Simulation summary

GGA-PBEsol gives randomly distributed substitutional In on Al sites in scandium trialuminide (Al3Sc) (Pm-3m) (8% of Al sites, equivalent to 5.8 per 100 total lattice sites) a g(E_F), electronic density of states per atom at the Fermi level of 0.34 states/(eV atom).
LDA on PBEsol geometries gives randomly distributed substitutional Ag on W sites in wolfram (W) (Im-3m) (3.0 defects per 100 lattice sites) a g(E_F), electronic density of states per atom at the Fermi level of 0.49 states/(eV atom).
RPBE on rescaled r2SCAN geometries gives a free-standing [2-1-10] NW (diameter 0.87 nm) of dipalladium silicide (Pd2Si) (P-62m) (Pd18Si9 per period, 27 atoms in total) (remark: partly reconstructed from the ideal cut) a g(E_F), electronic density of states per atom at the Fermi level of 0.272 states/(eV atom).
r²SCAN predicts that a substrate-free layer, 0.81 nm thick, parallel to the (112) plane of diplatinum silicide (Pt2Si) (I4/mmm) (4-layer slab) has a g(E_F), electronic density of states per atom at the Fermi level of 0.342 states/(eV atom).
r²SCAN gives a free-standing 3.15 nm thick (100) film of OsAl (Pm-3m) (21 atomic layers, both faces Al-terminated) a g(E_F), electronic density of states per atom at the Fermi level of 0.568 states/(eV atom).
LDA on PBEsol geometries gives randomly distributed Al vacancies in Al3Cu2 (P-3m1) (10% of Al sites, equivalent to 6.0 per 100 total lattice sites) a g(E_F), electronic density of states per atom at the Fermi level of 0.23 states/(eV atom).
PBEsol on rescaled r2SCAN geometries predicts that a substrate-free layer, 0.92 nm thick, parallel to the (010) plane of dinickel silicide (Ni2Si) (Pnma) (5-layer slab) has a g(E_F), electronic density of states per atom at the Fermi level of 0.574 states/(eV atom).
RPBE on rescaled r2SCAN geometries predicts that a substrate-free layer, 0.69 nm thick, parallel to the (100) plane of niobium monoarsenide (NbAs) (I41md) (thickness: 4 atomic layers, adsorbate: F (ordered, top side only), coverage: 2.4 atoms/nm²) (remark: a slightly lower magnetic state may exist) has a density of states at the Fermi energy per conductor atom of 0.725 states/(eV atom).
GGA-PBEsol predicts that randomly placed Si atoms on Al sites in CuAl2 (I4/mcm) (2.9 per 100 lattice sites, or 4% of the Al sites) has a g(E_F), electronic density of states per atom at the Fermi level of 0.32 states/(eV atom).
LDA on PBEsol geometries predicts that randomly placed interstitial N atoms in Co (P63/mmc) (12.0 per 100 lattice sites, begun with parallel moments) has a g(E_F), electronic density of states per atom at the Fermi level of 1.0 states/(eV atom).
PBEsol + non-self-consistent spin-orbit coupling on rescaled r2SCAN geometries predicts that a free-standing 0.43 nm diameter [110] nanowire of Mo3Si (Pm-3n) (7 atoms per repeat, as Mo5Si2) (remark: functionals differ widely on its moments) has a broadened density of states at the Fermi level (E_F in the band gap) of 0.0002 states/(eV atom).
r2SCAN on PBEsol geometries gives randomly distributed substitutional In on Al sites in aluminium (Al) (Fm-3m) (5.8 defects per 100 lattice sites) a g(E_F), electronic density of states per atom at the Fermi level of 0.39 states/(eV atom).
r2SCAN on PBEsol geometries gives randomly placed Si vacancies in V3Si (Pm-3n) (6.2 per 100 lattice sites, or 25% of the Si sites, begun with parallel moments) (remark: many defects may have changed form on relaxing; this functional tends to overestimate metals' moments) a g(E_F), electronic density of states per atom at the Fermi level of 1.1 states/(eV atom).
GGA-PBEsol predicts that O atoms dispersed at random in the lattice interstices of trinickel aluminide (Ni3Al) (Pm-3m) (defect-to-lattice-site ratio 12.0:100, initial spin moments aligned parallel) (remark: any ferromagnetism of this host is weak, and may not be real) has a g(E_F), electronic density of states per atom at the Fermi level of 0.96 states/(eV atom).
RPBE on rescaled PBEsol geometries predicts that a substrate-free layer, 0.2 nm thick, parallel to the (111) plane of nickel (Ni) (Fm-3m) (1 monolayer) has a g(E_F), electronic density of states per atom at the Fermi level of 2.29 states/(eV atom).
PBEsol on rescaled r2SCAN geometries gives a free-standing [110] NW (diameter 2 nm) of tungsten silicide (WSi2) (I4/mmm) (W36Si70 per period, 106 atoms in total) a g(E_F), electronic density of states per atom at the Fermi level of 0.482 states/(eV atom).
PBEsol + non-self-consistent spin-orbit coupling on rescaled r2SCAN geometries predicts that a substrate-free layer, 0.52 nm thick, parallel to the (0001) plane of Al3Pd2 (P-3m1) (5 atomic planes, both surfaces ending in Al 1.02 Å above the adjacent Pd plane as cut) has a g(E_F), electronic density of states per atom at the Fermi level of 0.275 states/(eV atom).
PBEsol on rescaled r2SCAN geometries predicts that a free-standing [100] NW (diameter 1.5 nm) of Al3Os2 (I4/mmm) (Al24Os16 per period, 40 atoms in total) (remark: functionals differ widely on its moments; its moments gain little, and may vanish with more k-points) has a g(E_F), electronic density of states per atom at the Fermi level of 0.567 states/(eV atom).
RPBE on rescaled r2SCAN geometries gives a substrate-free layer, 1.11 nm thick, parallel to the (110) plane of tantalum(IV) carbide (TaC) (Fm-3m) (7-layer slab) a g(E_F), electronic density of states per atom at the Fermi level of 0.387 states/(eV atom).
r²SCAN gives a free-standing 0.94 nm thick (112) film of Al3Hf (I4/mmm) (D022 structure, 4 atomic layers) a g(E_F), electronic density of states per atom at the Fermi level of 0.391 states/(eV atom).
r²SCAN predicts that a substrate-free layer, 1.08 nm thick, parallel to the (0001) plane of osmium (Os) (P63/mmc) (thickness: 5 atomic layers, adsorbate: Cl (ordered, top side only), coverage: 7.7 atoms/nm²) has a density of states at the Fermi energy per conductor atom of 0.993 states/(eV atom).
RPBE on rescaled r2SCAN geometries gives a free-standing 1.16 nm thick (0001) film of Ti (P63/mmc) (5 atomic layers) (remark: functionals differ widely on its moments) a g(E_F), electronic density of states per atom at the Fermi level of 1.06 states/(eV atom).
GGA-PBEsol gives randomly distributed substitutional Mg on Rh sites in metallic rhodium (Rh) (Fm-3m) (2.9 defects per 100 lattice sites) a g(E_F), electronic density of states per atom at the Fermi level of 1.2 states/(eV atom).
r2SCAN on PBEsol geometries gives randomly distributed substitutional In on Ir sites in iridium (Ir) (Fm-3m) (12.0 defects per 100 lattice sites) a g(E_F), electronic density of states per atom at the Fermi level of 0.85 states/(eV atom).